DFT results

Q: What does r²SCAN give for VTi3O (Pm-3m, No. 221)?
A: The calculated electronic band gap is 0.0 eV.

Q: What does r²SCAN give for the (210) surface plane of SnPdPr (Pnma, No. 62)?
A: The surface energy σ is 1.1 J/m².